First-principles data

Crystal & Symmetry & Case & expt. & Method & Remark & Result \\
\hline
Au$_4$Ag$_4$GaSn & C2 & - & - & HSE06 & - & theoretical energy band gap 0.00 eV \\
Ti2Ta & P6/mmm & (10-11) surface, 4.5 Å film & - & HSE06 & doubtful: a label or description may not fit the structure that was computed & work function 4.50 eV \\
Ca$_3$Ni$_4$Cu$_4$ & I$\bar{4}$2m & substitutional Ag impurity at the Cu site, 1 in 12 & - & PBEsol & - & density of states N(E) averaged over approximately E$_F$ ± 0.4 eV 0.711 states/eV per atom \\
BaIr$_2$Ga$_5$ & C2/m & - & - & r2SCAN & - & cell volume per atom 20.5 Å³ per atom \\
AuHf & P4/nmm & neutral H interstitial, 32-atom cell & - & PBEsol & - & density of states N(E) averaged over approximately E$_F$ ± 0.4 eV 0.464 states/eV per atom \\
MoVTe4 & Cm & sheet, 2 layers & - & rVV10 & doubtful & work function 4.93 eV \\
TiSnTaSe$_6$ & P3m1 & substitutional I impurity at the Se site (site 6 of 6), 1 in 24 & - & r2SCAN+D3(BJ) & - & cell parameter a 3.658 Å; unit-cell parameter c 18.60 Å; average distance from the impurity site to the 3 nearest atoms 2.964 Å; relative change in volume per atom 2.367 % \\
HgZn$_4$Te$_5$(100) slab & I$\bar{4}$m2 & 4.4 Å film & - & HSEsol & - & theoretical E$_g$ (direct) 2.543 eV \\
CsRb$_2$Ag$_3$AsP & R3m & - & - & r2SCAN & - & effective mass of electrons 0.34 m₀ \\
Mg$_2$Zn$_3$S$_4$Te(11$\bar{2}$0) slab & R3m & 3.9 Å film & - & N12 & doubtful: it includes the strain energy of another functional's geometry & E$_{surf}$ 0.17 J/m² \\
BeCd3S2Te2 & R3m & - & - & r2SCAN & - & cell parameter a 4.230 Å; unit-cell parameter c 41.78 Å \\
YHOSe & P21/m & (010) surface, 5.9 Å film & - & HSE06 & - & ionisation energy 5.31 eV \\
Nb$_2$MoTe$_6$ & C2/m & two-dimensional crystal, 1 layer & - & HSE06+D3(BJ) & - & work function 4.94 eV \\
awaruite (Ni$_3$Fe) & - & (311) surface plane, 5.3 Å film & - & r2SCAN & - & E$_{surf}$ 2.71 J/m² \\
FeIr$_2$ & P2$_1$/m & neutral interstitial O atom, 24-atom cell & - & r2SCAN & - & density of states N(E) averaged over approximately E$_F$ ± 0.4 eV 0.808 states/eV per atom; spin polarization near the Fermi level -1.68 %; total spin moment per cell 1.104 μ_B; largest single-site spin moment (m$_{max}$) 3.057 μ_B \\
zeta′-Au$_5$Sn & - & substitutional Be impurity at the Au site (next to 10 Au and 2 Sn), 1 in 20 & - & r2SCAN & doubtful: it includes the strain energy of another functional's geometry & substitutional energy 0.44 eV \\
MoIr$_8$(100) slab & I4/mmm & 16.3 Å film & - & r2SCAN+SOC & - & density of states N(E) averaged over approximately E$_F$ ± 0.2 eV 0.891 states/eV per atom \\
Mn$_2$PtNi$_5$ & Pbam & neutral vacancy on the Mn sublattice, 32-atom cell & - & PBEsol & - & mean radial displacement of the defect's first coordination shell (positive outward) -0.031 Å; displacement d$_{max}$ of the most displaced host atom 0.097 Å \\
CuNiP & F$\bar{4}$3m & substitutional Co impurity at the Ni site, 1 in 8 & - & PET-OMat-S (machine-learned potential) & - & substitutional energy 0.14 eV \\
Ti$_2$Nb$_2$GaC$_3$ & P6$_3$/mmc & substitutional Mn impurity at the Ti site, 25% Mn & - & PBEsol & - & density of states N(E) averaged over approximately E$_F$ ± 0.4 eV 0.441 states/eV per atom; spin polarization near the Fermi level -8.97 %; total spin moment per cell 1.14 μ_B; largest single-site spin moment (m$_{max}$) 1.210 μ_B \\
α-PbO2-type GeO$_2$ & Pbcn & substitutional Au impurity at the Ge site, 1 in 16 & - & PBEsol & - & total spin moment per cell 1 μ_B; largest single-site spin moment (m$_{max}$) 0.383 μ_B \\
Rb$_2$ReBr$_6$(111) slab & Fm$\bar{3}$m & 12.1 Å film & - & optPBE-vdW & not the ground state & ionisation energy 5.52 eV \\
CaIrNi & C2/m & neutral Ni-on-Ir antisite, 36-atom cell & - & r2SCAN & - & density of states N(E) averaged over approximately E$_F$ ± 0.4 eV 0.700 states/eV per atom \\
HfAuAl(10$\bar{1}$0) slab & P$\bar{6}$2m & 5.8 Å film & - & v2-sregTM & - & density of states N(E) averaged over approximately E$_F$ ± 0.2 eV 0.940 states/eV per atom \\
3R-CuInO$_2$ & - & substitutional Ga impurity at the In site, 1 in 7 & - & mTASK & - & theoretical max. energy gap near E$_F$ 1.202 eV; theoretical occupied-unoccupied gap 1.202 eV \\
CsLiHgF$_6$ & P312 & neutral Li self-interstitial, 27-atom cell & - & optB88-vdW & doubtful: the cells may differ in a second way, such as a distortion that only some of them made, so their differences needn't come from the stated change & density of states N(E) averaged over approximately E$_F$ ± 0.4 eV 0.425 states/eV per atom \\
ScHfIr$_2$(110) slab & P4/mmm & 4.4 Å film & - & HISS & doubtful: it includes the strain energy of another functional's geometry & E$_{surf}$ 2.12 J/m² \\
Cs$_5$H$_4$Br & C2/m & - & - & HSE06 & - & cell parameter a 15.54 Å; b lattice parameter 4.673 Å; unit-cell parameter c 11.60 Å; D$_{calc}$ 3.378 g/cm^3; average distance from each atom to its closest neighbor 3.211 Å; lattice angle β of the conventional cell 119.2 deg \\
TiV$_5$Sn$_2$ & P$\bar{4}$m2 & - & - & r2SCAN & - & cell parameter a 5.021 Å; unit-cell parameter c 4.906 Å \\
SrLaAgSTe$_2$(010) slab & Cmcm & 21.6 Å film & - & r2SCAN & - & E$_{surf}$ 0.54 J/m² \\
TaAl & I41/amd & - & TaAl (phase not stated): band gap = 0 eV (metallic, no gap) & optB86b-vdW & - & theoretical energy band gap 0.00 eV \\
K$_6$AsBi & P$\bar{6}$m2 & - & - & HSE06 & - & enthalpy of formation -0.39 eV/atom \\